Simulation summary

La4PtGa [P21/m]
functional: r2SCAN
occupation n_5d per La atom: 2.1
DOS-weighted average of E − E_F over occupied La 5d states: -1.52 eV
occupation n_4f per La atom: 0.1
DOS-weighted average of E − E_F over occupied La 4f states: -1.48 eV
occupation n_5d per Pt atom: 8.8
DOS-weighted average of E − E_F over occupied Pt 5d states: -3.68 eV

Y2MnS4 [Fd-3m]
functional: r2SCAN
hull distance: 21 meV/atom
atomization energy per atom: 5.35 eV/atom
ρ_calc: 3.52 g/cm^3
measured: Y2MnS4 (orthorhombic, Cmcm): density 3.94 g/cm³

barium yttrium tantalate [I4/m]
functional: r2SCAN
ab-plane hole mass: 2.9 m0
c-axis hole effective mass: 2.0 m0

BaAgZn [P-6m2]
functional: r2SCAN
electric field gradient V_zz at Ba: -3.68 ×10²¹ V/m²
(V_xx − V_yy)/V_zz at the Ba site: 0.00
abs(C_Q) for Ba: 21.0 MHz
maximum barium nuclear quadrupole resonance (NQR) frequency: 10.5 MHz
electric field gradient V_zz at Ag: 9.37 ×10²¹ V/m²
(V_xx − V_yy)/V_zz at the Ag site: 0.00

MnPd5Cu6 [Immm]
functional: r2SCAN
computed band gap E_g: 0.0 eV

CaAg2Ge [Cm]
functional: r2SCAN
imaginary dielectric function ε_2 (interband only) at 3 eV: 13
imaginary dielectric function ε_2 (interband only) at 5 eV: 4.6

Ra3Bi2FeO9 [P-3m1]
functional: r²SCAN+U
net spin moment: 0.0 μB/atom

ErIrGe2 [Immm]
functional: r2SCAN
optical reflectivity R at 450 nm: 43 %
optical reflectivity R at 550 nm: 44 %
optical reflectivity R at 633 nm: 41 %
optical reflectivity R at 650 nm: 41 %

LaAg3Ga [Cmcm]
functional: r2SCAN
mean La Bader volume: 23.8 Å3
mean Ag Bader volume: 21.8 Å3
mean Ga Bader volume: 19.5 Å3

Cs3Ag2HgCl9 [P-3m1]
functional: r²SCAN+rVV10
CIELAB lightness L*: 20
a*: 11
colour coordinate b*: -12
chroma (C*_ab): 16

K2PrZr(PO4)3 [P213]
functional: r2SCAN
ρ_calc: 3.39 g/cm^3

Sr2MnCrN4 [Pmmn]
functional: r2SCAN
abs(C_Q) for Mn: 25.8 MHz
maximum manganese nuclear quadrupole resonance (NQR) frequency: 7.73 MHz
electric field gradient V_zz at Cr: -3.72 ×10²¹ V/m²
(V_xx − V_yy)/V_zz at the Cr site: 0.13
abs(C_Q) for Cr: 13.5 MHz
maximum chromium nuclear quadrupole resonance (NQR) frequency: 6.77 MHz